According to r2SCAN+U, tetragonal Na₂SrNpF₈ (sodium strontium neptunium fluoride) (I4̄m2, tetragonal) has an average net Bader charge per Na atom of 0.92 e, an average net Bader charge per Sr atom of 1.72 e, an average net Bader charge per Np atom of 2.83 e and an average net Bader charge per F atom of -0.80 e. At the r2SCAN+U level, cubic Li₆CoCl₈ (lithium cobalt chloride) (Fm3̄m, cubic) shows a net spin moment of 0.0 μB/atom.